Calculated properties

* RuTeS (Pbca, No. 61): r2SCAN G-modulus 93 GPa, Young's modulus (Y) 228 GPa
* NaTi2N3 (P-3m1, No. 164): r2SCAN G-modulus 109 GPa, Young's modulus (Y) 268 GPa
* YSiTe3 (P-1, No. 2): r²SCAN+rVV10 G-modulus 14 GPa, Young's modulus (Y) 33 GPa
* Ta4Co8Ga3Al (P4/mmm, No. 123): r2SCAN G-modulus 110 GPa, Young's modulus (Y) 283 GPa
* Pb2MgSe3 (Pnma, No. 62): r²SCAN+rVV10 G-modulus 17 GPa, Young's modulus (Y) 42 GPa
* Zn11SiTe8Se4 (P1): r²SCAN+rVV10 G-modulus 23 GPa, Young's modulus (Y) 59 GPa
* KSc2Hf5N8 (R-3m, No. 166): r2SCAN G-modulus 130 GPa, Young's modulus (Y) 319 GPa
* Ag3(SO4)4 (P-1): r2SCAN G-modulus 11 GPa, Young's modulus (Y) 28 GPa
* Er6RuPd2 (P-62m, No. 189): r2SCAN G-modulus 13 GPa, Young's modulus (Y) 37 GPa
* Ni(C4H6N8)(N3)2 (P-1, No. 2): r2SCAN G-modulus 7 GPa, Young's modulus (Y) 18 GPa
* YMgZr3N5 (C2/m, No. 12): PBEsol G-modulus 147 GPa, Young's modulus (Y) 359 GPa
* Ca4NiAu3 (Cm, No. 8): r2SCAN G-modulus 23 GPa, Young's modulus (Y) 60 GPa